DFT results

When v$_{Al}$-mediated Fe$_{Al}$ diffusion in theta-Al$_2$O$_3$ (C2/m) (path: the lowest for long-range travel along one line, charge -3) is calculated with DFT-r2SCAN (remark: a rival form or path lies close; the supercell may bias an open shell's anisotropy; not checked against measurements), the slope of migration energy vs. tensile biaxial strain in the (001) plane is 1 meV/% and the change in migration barrier per unit tensile strain, uniaxial stress along [100] is -2 meV/%.